r2SCAN run on Ir2CoYB2 [Cmmm, no. 65], spin-unpolarized finished: density = 12.36 g cm⁻³, cohesion energy = 6.58 eV/atom, total DOS at the Fermi energy = 0.262 per eV per atom
r2SCAN+D4 run on RhSeI [P3m1, no. 156] finished: density = 6.93 g cm⁻³, decomposition energy ΔE_d (compound minus competing phases) = 76 meV per atom
PBE run on La2I3 [R-3m, no. 166] finished: density = 5.35 g cm⁻³, decomposition energy ΔE_d (compound minus competing phases) = 65 meV per atom, cohesion energy = 3.71 eV/atom, total DOS at the Fermi energy = 0.46 per eV per atom
r2SCAN run on Al2PbSb2O7 [R32, no. 155] finished: density = 5.24 g cm⁻³, decomposition energy ΔE_d (compound minus competing phases) = 40 meV per atom, cohesion energy = 5.05 eV/atom
r2SCAN run on perovskite-type TiAgO2F finished: density = 5.98 g cm⁻³, decomposition energy ΔE_d (compound minus competing phases) = 96 meV per atom, cohesion energy = 5.20 eV/atom
r2SCAN run on Sn2Cu2Ba [P4/nmm, no. 129] finished: density = 7.09 g cm⁻³, decomposition energy ΔE_d (compound minus competing phases) = 65 meV per atom, cohesion energy = 3.62 eV/atom, total DOS at the Fermi energy = 0.44 per eV per atom
r2SCAN+rVV10 run on RbOH [Cmc21] finished: density = 3.73 g cm⁻³, decomposition energy ΔE_d (compound minus competing phases) = -195 meV per atom, cohesion energy = 3.46 eV/atom [observed: RbOH (orthorhombic): density 3.2 g/cm³ (298 K)]
r2SCAN run on ZrReP [Pnma] finished: density = 10.87 g cm⁻³, cohesion energy = 6.44 eV/atom, total DOS at the Fermi energy = 0.43 per eV per atom